Crystal; System; Theory; Remark; E_elec(products) − E_elec(reactants) [eV]; Thermodynamic driving force as ΔG of reaction at 200 °C, each gas at 1 bar [eV]; Thermodynamic driving force as ΔG of reaction at 300 °C, each gas at 1 bar [eV]; Thermodynamic driving force as ΔG of reaction at 400 °C, each gas at 1 bar [eV]
reaction Co(Me-amd)2(g) + 8 N2O(g) → Co(s) + 4 CO2(g) + 4 HCN(g) + 7 H2(g) + 8 N2(g); Me-amd: N,N'-dimethylacetamidinate; RPBE//rev-vdW-DF2; this method missed its lab check, putting depositions too far uphill; -13.41; -24.52; -26.41; -28.32